Calculated properties

compound; system; theory; mean separation of the defect's fluorine atom from 2 neighbouring zirconium atoms [Å]
m-O2Zr; F substituting for O, C1-symmetric defect at the 3-fold O site, q = +1; RPBE at r²SCAN's lattice; 2.187